Within PBEsol ΔSCF on r²SCAN geometries, the Y_Hf–C_O center in ordered Hf0.5Zr0.5O2 (Pc) (polar orthorhombic phase, Hf and Zr in alternate (001) planes, charge -1, on the O site with 2 Hf at 2.12 to 2.24 Å and 2 Zr at 2.15 to 2.26 Å, atom: Y with 7 O at 2.22 to 2.98 Å and 1 C at 2.45 Å, part of the defect) (remark: such values missed their lab check, which had only other elements) is found to have a core-level Y 3d binding-energy shift (relative to Y on Hf's site at charge -1) of 0.09 eV.